Computed values

| Formula | Space group | Method | Result |
|---|---|---|---|
| Y2CoRhGa | Imm2 | r2SCAN+SOC | magnetic anisotropy constant 0.30 MJ/m³; magnetic anisotropy energy 0.18 meV per magnetic atom |
| GeV4Se8 | #119 | r2SCAN+SOC | magnetic anisotropy constant 0.062 MJ/m³; magnetic anisotropy energy 0.027 meV per magnetic atom; magnetic anisotropy field 0.48 T; magnetic hardness parameter 0.87; bound on the energy product 20 kJ/m³ |
| RhCoFe4 | #12 | r2SCAN+SOC | magnetic anisotropy constant 0.033 MJ/m³; magnetic anisotropy energy 0.0031 meV per magnetic atom |
| IrRu2Cr | #62 | r2SCAN+SOC | magnetic anisotropy constant 0.87 MJ/m³; magnetic anisotropy energy 0.29 meV per magnetic atom |
| Co3MnY2Ge4 | #115 | r2SCAN+SOC | magnetic anisotropy constant -0.19 MJ/m³; magnetic anisotropy energy -0.098 meV per magnetic atom |
| VNbO4 | #13 | r2SCAN+SOC | magnetic anisotropy constant 0.039 MJ/m³; magnetic anisotropy energy 0.016 meV per magnetic atom |
| SnCoHf | #189 | r2SCAN+SOC | magnetic anisotropy constant -0.041 MJ/m³; magnetic anisotropy energy -0.020 meV per magnetic atom |
| NiCoSrAs2 | #119 | r2SCAN+SOC | magnetic anisotropy constant -0.31 MJ/m³; magnetic anisotropy energy -0.18 meV per magnetic atom |